| crystal | space group | system | method | result |
|---|---|---|---|---|
| monoclinic AuRuLa₄ | C2/c | (0 0 1) surface plane, 12.2-Å-thick slab | HSE06 | work function 2.57 eV |
| trigonal VNb₄TaC₃ | P3m1 | - | rev-vdW-DF2 | density of states within about 0.4 eV of the Fermi level 0.518 states/eV per atom |